With HSE06, we obtain for a nanosheet of SnPtS₄ a computed band gap of 2.17 eV.
With LDA, we obtain for Pb8S2Se3Te3 (Pmm2) (+1% uniaxial strain along [001]) an energy relative to the unstrained cell of 0.677 meV/atom and a uniaxial stress, positive in tension of 0.730 GPa.
Measurements on CuGaO2 (phase not stated) find an optical gap of 3.6 eV (direct absorption edge, at F and L points). With PBEsol, we obtain for 2H-copper gallium oxide a computed band gap of 0.97 eV.
Calculations on orthorhombic Sn₂HfSiO₈ (Cmm2, no. 35) with PBE yield a volume of 11.5 Å³/atom.
Calculations on tetragonal Al₃InN₄ (I4/mmm, no. 139) (-1.2% uniaxial strain along [001]) with LDA (remark: doubtful) yield a hole mass (harmonic mean over directions) of 0.468 m_e.
With LDA, we obtain for trigonal MgZn₂S₃ (P3m1, no. 156) a density of 3.528 g/cm³, a mean distance to the nearest neighbour of 2.315 Å, a lattice constant a of 3.812 Å, a lattice constant c of 9.395 Å and a mean distance from the S site to its 4 nearest neighbours of 2.340 Å.
With PET-OMat-S (machine-learned potential), we obtain for cubic zinc oxide (F4̄3m, no. 216) (-1% biaxial strain in the (111) plane) an energy relative to the unstrained cell of 1.737 meV/atom and a mean in-plane stress, positive in tension of -2.288 GPa.
With PBE, we obtain for orthorhombic ScGeSbTe₄ (Cmme, no. 67) a density of 5.753 g/cm³, a mean distance to the nearest neighbour of 2.974 Å, a lattice constant a of 8.482 Å, a lattice constant b of 11.85 Å and a lattice constant c of 8.609 Å.
Calculations on tetragonal W₃MoO₁₂ (I4mm, no. 107) (at 2 GPa) with PBEsol (remark: doubtful) yield a hole mass (harmonic mean over directions) of 1.639 m_e.
Calculations on monoclinic CaMnSSe (Cm, no. 8) with PBE yield a largest spin moment on one atom of 4.648 μB.
With PET-OMAD-S (machine-learned potential), we obtain for monoclinic ScAlN₂ (C2/m, no. 12) a formation energy of -1.61 eV/atom.
With PET-MAD-S 1.6 (machine-learned potential), we obtain for monoclinic HgZn₄S₃Se₂ (Cm, no. 8) (remark: without LO-TO splitting) a highest zone-center phonon frequency of 329 cm-1.